{"compound": "Ba2NF", "space_group": "R-3m", "system": "(0001) biaxial strain, ε = +2.4%", "method": "r²SCAN", "remark": "without LO-TO splitting", "ω_max(Γ) [cm⁻¹]": 367}
{"compound": "K3H2F", "space_group": "Immm", "system": "under 1.5 GPa pressure", "method": "SG4", "remark": "without LO-TO splitting", "ω_max(Γ) [cm⁻¹]": 731}
{"compound": "RbLiMgCl4", "space_group": "I4mm", "method": "r²SCAN", "remark": "without LO-TO splitting", "ω_max(Γ) [cm⁻¹]": 419}
{"compound": "thallium(I) chloride (TlCl)", "space_group": "Cmcm", "method": "rev-vdW-DF2", "remark": "without LO-TO splitting", "ω_max(Γ) [cm⁻¹]": 108}
{"compound": "WRuSiGe3", "space_group": "Amm2", "method": "GGA-PBEsol", "remark": "without LO-TO splitting", "ω_max(Γ) [cm⁻¹]": 331}
{"compound": "Ti3Os", "space_group": "Immm", "method": "GGA-PBEsol", "remark": "without LO-TO splitting", "ω_max(Γ) [cm⁻¹]": 291}
{"compound": "GaAlB2As4", "space_group": "Cm", "system": "in the GaAlB2P4 lattice", "method": "PET-MAD-S 1.6 (machine-learned potential)", "remark": "without LO-TO splitting", "ω_max(Γ) [cm⁻¹]": 744}
{"compound": "chalcopyrite AgAlSe2", "space_group": "I-42d", "system": "at 0.5 GPa", "method": "GGA-PBEsol", "remark": "without LO-TO splitting", "ω_max(Γ) [cm⁻¹]": 356}
{"compound": "AgAu3Br3I", "space_group": "Cm", "method": "PET-OMat-S (machine-learned potential)", "remark": "without LO-TO splitting", "ω_max(Γ) [cm⁻¹]": 223}
{"compound": "MgWS4", "space_group": "P2/c", "method": "r²SCAN", "remark": "without LO-TO splitting", "ω_max(Γ) [cm⁻¹]": 456}
{"compound": "L12 TiPt3", "method": "PET-OMat-S (machine-learned potential)", "remark": "without LO-TO splitting", "ω_max(Γ) [cm⁻¹]": 168}
{"compound": "Sr2Sc", "space_group": "R-3m", "method": "HSE", "remark": "without LO-TO splitting", "ω_max(Γ) [cm⁻¹]": 157}